First-principles data

We ran BSE on r2SCAN on rubidium lithium iridium hydride (Rb<sub>2</sub>LiIrH<sub>6</sub>) (space group Fm-3m, No. 225) and found that its lithium K-edge XANES linear dichroic signal is 0.000 Mb and its BSE core-exciton binding energy of the first Li K-edge peak is 1.1 eV. When rubidium lithium aluminum fluoride (Rb<sub>2</sub>LiAlF<sub>6</sub>) (space group Fm-3m, No. 225) is calculated with BSE on r2SCAN, the lithium K-edge XANES linear dichroic signal is 0.000 Mb and the BSE core-exciton binding energy of the first Li K-edge peak is 1.9 eV. When lithium tetrahydroborate (space group P2<sub>1</sub>3, No. 198) is calculated with BSE on r2SCAN, the lithium K-edge XANES linear dichroic signal is 0.000 Mb and the BSE core-exciton binding energy of the first Li K-edge peak is 1.9 eV. We ran BSE on r2SCAN on lithium hydrogen difluoride (space group R-3m, No. 166) and found that its lithium K-edge XANES linear dichroic signal is 9.55 Mb and its BSE core-exciton binding energy of the first Li K-edge peak is 1.2 eV.